DFT results

* Hf3SSe3Te2 (P3m1): rVV10 (remark: without LO-TO splitting) ω_max(Γ) 275 cm^-1
* Nb2Co (I4/mmm, no. 139): GGA-PBEsol density of states N(E) averaged over approximately EF ± 0.2 eV 0.997 states/eV per atom, mean magnitude of the group velocity on the Fermi surface 2.921 10⁵ m/s, near-EF spin polarization -9.68 %, largest local spin magnetic moment μ_spin 0.450 Bohr magnetons
* SeOF2 (P2_1/m, no. 11): HSE06+D3 theoretical lowest direct band-gap energy E_dir 5.760 eV
* InGaB2As3Sb (Cm, no. 8): r²SCAN ΔHf 0.04 eV per atom
* V6Mo3Al2Zn (Immm, no. 71): r2SCAN+SOC ΔHf -0.12 eV per atom
* KNaAg2C4N4 (P2/m, no. 10): PBE0 (remark: without LO-TO splitting) ω_max(Γ) 2263 cm^-1
* Co3Ag3O4 (R-3m, no. 166): PET-OMat-S (machine-learned potential) (remark: not the ground state; without LO-TO splitting) ω_max(Γ) 603 cm^-1
* CoPtF6 (R-3, no. 148), +1.6% biaxial strain in the (10-10) plane: GGA-PBEsol min. optical phonon freq. at Γ (imag. as negative) 123.9 cm^-1